Calculated properties

IrCu3 (Cmmm), at 4 GPa | r²SCAN | longest distance from Ir to its first shell of neighbours 2.669 Å | change in volume -1.922 %
FeIrNi2 (Pmm2), +0.5% uniaxial strain along [010] | PBE | longest distance from Ir to its first shell of neighbours 2.667 Å | mean transverse strain -0.183 %
IrNiGe₂ (Pmn2₁, No. 31) | PBE | longest distance from Ir to its first shell of neighbours 3.050 Å
HfIr₃Rh₃As₄ (Amm2, No. 38), +2% biaxial strain in the (100) plane | PBE (remark: doubtful) | longest distance from Ir to its first shell of neighbours 2.962 Å
Ir2PtNiSi4 (Pm), -3% biaxial strain in the (100) plane | r²SCAN | longest distance from Ir to its first shell of neighbours 2.853 Å | strain normal to the (100) plane 2.383 %
PtIrGe₂ (Pmc2₁, No. 26), -1.6% biaxial strain in the (001) plane | PBEsol | longest distance from Ir to its first shell of neighbours 2.982 Å | strain normal to the (001) plane 1.376 %
WRuIr₂O₈ (Cmmm, No. 65), -1% biaxial strain in the (010) plane | PBE | longest distance from Ir to its first shell of neighbours 2.018 Å | strain normal to the (010) plane 0.477 %
Ir₃Co₅ (Fmm2, No. 42), -3.6% biaxial strain in the (100) plane | PBEsol | longest distance from Ir to its first shell of neighbours 2.683 Å | strain normal to the (100) plane 3.191 %